Computed values

With DFT (r2SCAN), we obtain for cubic tantalum iridium antimonide (Ta6IrSb) (space group Pm-3, No. 200) a states at Fermi level with spin-orbit coupling of 0.33 per eV per atom. Calculations on tetragonal intermetallic RbGa2Bi2 (space group I4/mmm, No. 139) with r²SCAN+rVV10 yield a states at Fermi level with spin-orbit coupling of 0.17 per eV per atom. With r²SCAN+rVV10, we obtain for monoclinic La3Sb3N (space group C2/m, No. 12) a states at Fermi level with spin-orbit coupling of 0.30 per eV per atom. Calculations on tetragonal intermetallic La4Rh2Au (space group I-42d, No. 122) with DFT (r2SCAN) yield a states at Fermi level with spin-orbit coupling of 0.89 per eV per atom. With DFT (r2SCAN), we obtain for monoclinic intermetallic Ba2PdAu (space group P21/m, No. 11) a states at Fermi level with spin-orbit coupling of 0.62 per eV per atom. With DFT (r2SCAN), we obtain for monoclinic intermetallic CoIr (space group C2/m, No. 12) a states at Fermi level with spin-orbit coupling of 0.92 per eV per atom and a cohesive energy with spin-orbit coupling of 5.50 eV/atom. With DFT (r2SCAN), we obtain for tetragonal intermetallic WMo14Al (space group P4/mmm, No. 123) a states at Fermi level with spin-orbit coupling of 0.49 per eV per atom. Calculations on monoclinic SbSe (space group C2/m, No. 12) with r²SCAN+rVV10 yield a states at Fermi level with spin-orbit coupling of 0.07 per eV per atom. Calculations on tetragonal intermetallic Hf2RuIr (space group P4/mmm, No. 123) with DFT (r2SCAN) yield a states at Fermi level with spin-orbit coupling of 0.54 per eV per atom and a cohesive energy with spin-orbit coupling of 7.04 eV/atom. Calculations on tetragonal cerium protactinium oxide (Ce4PaO10) (space group I4/mmm, No. 139) with DFT (r2SCAN) yield a states at Fermi level with spin-orbit coupling of 0.80 per eV per atom. With DFT (r2SCAN), we obtain for tetragonal intermetallic HfCr2Ga4 (space group I4/mmm, No. 139) a states at Fermi level with spin-orbit coupling of 0.24 per eV per atom. Calculations on Cr3Sn2Se8 (space group C2/m) with DFT (r2SCAN) yield a states at Fermi level with spin-orbit coupling of 0.08 per eV per atom.